Calculated properties

At the PBEsol level, Ir3Pt2Al5 (space group #123) (+2% isotropic strain within the (001) plane) (remark: doubtful) shows an energy relative to the unstrained cell of 5.901 meV/atom.
According to r2SCAN, Y4AsN2Se (space group #10) has an elastic Debye temperature of 440.2 K.
According to r2SCAN, orthorhombic AgCNS (ε_biax = +3% in the (001) plane, all other strains zero) has a mean distance to the nearest neighbour of 1.545 Å, a shortest distance from S to its first shell of neighbours of 1.650 Å and a longest distance from S to its first shell of neighbours of 1.650 Å.
At the PBEsol level, Sc4Ag2MgAl (space group #166) (+1.5% uniaxial strain parallel to [11-20]) shows a volume of 20.2 Å³ per atom.
At the r2SCAN level, NbNi (space group #51) (-1.2% uniaxial strain parallel to [001]) shows a density of states within about 0.2 eV of the Fermi level of 1.091 states/eV per atom, a mean Fermi velocity of 3.036 10⁵ m/s, an energy relative to the unstrained cell of 1.308 meV/atom and a uniaxial stress, positive in tension of -2.238 GPa.
According to PET-OMat-S+D3(BJ) (machine-learned potential), CsKPb2As2 (space group #156) has a shear modulus (Hill average) of 12.55 GPa, a Young's modulus (Hill average) of 31.82 GPa, an elastic constant C11 of 39.59 GPa, an elastic constant C12 of 18.85 GPa, an elastic constant C13 of 13.57 GPa and an elastic constant C33 of 35.38 GPa.
According to r2SCAN, Ta8Nb3 (space group #12) (at p = 1.5 GPa) has a lattice constant a of 15.50 Å, a lattice constant b of 4.650 Å, a lattice constant c of 5.475 Å, a density of 14.53 g/cm³, a mean distance to the nearest neighbour of 2.831 Å and a shortest distance from Nb to its first shell of neighbours of 2.815 Å.
At the r2SCAN+D3(BJ) level, HfVSn2S8 (space group #156) (ε_biax = +1% in the (0001) plane, all other strains zero) shows a magnetic moment of 0.08 μB per atom.
According to PBEsol, ZrIrCuAl (space group P42/mmc) has a volume of 15.4 Å³ per atom.
At the LDA level, Cd4MgHgBe2Te8 (space group #44) (strained +1.2% in shear between [001] and [010]) shows a calculated band gap of 0.70 eV.
According to PBEsol+DMFT, Pd3FePt4 (space group #123) (using the Mn3FePt4 cell parameters) has a largest lasting moment of a d shell in the paramagnet of 2.649 μB and a largest instantaneous moment of a d shell of 2.845 μB.
According to optB86b-vdW+U, MgMn2Cl6 (space group C2/m) (remark: not the ground state) has a magnetic moment of 1.11 μB per atom.
According to G0W0+BSE, CsK2Ag3C6 (space group C2/m) (on the lattice of RbK2Ag3C6) has a binding energy of the lowest direct exciton of 0.937 eV and a refractive index at 589 nm with excitons of 1.902.
At the PET-OMat-S (machine-learned potential) level, Fe6In2N (space group P4/mmm) shows an elastic constant C44 of 67.17 GPa, a Poisson's ratio (Hill average) of 0.285, a longitudinal speed of sound in a polycrystal of 4.562 km/s, a transverse speed of sound in a polycrystal of 2.500 km/s and an elastic Debye temperature of 355.4 K.
At the HSE06 level, MgZn2O3 (space group #164) (+0.8% isotropic strain within the (0001) plane) shows a lattice constant a of 3.035 Å, a lattice constant c of 14.68 Å, a density of 5.760 g/cm³, a mean distance to the nearest neighbour of 2.132 Å, a shortest distance from Zn to its first shell of neighbours of 2.144 Å and a longest distance from Zn to its first shell of neighbours of 2.152 Å.
According to MACE-MPA-0 (machine-learned potential), Au4Cu3Li (space group #139) has a bulk modulus of 108 GPa.